Computed values

12R-Cs$_{2}$NaFeF$_{6}$ by r2SCAN+U (on a learned potential's structures, which DFT didn't relax again where its forces were small, with any size correction from that potential's own relaxations) → V_F hopping barrier E$_{mig}$ for the easiest percolating pathway 1.123 eV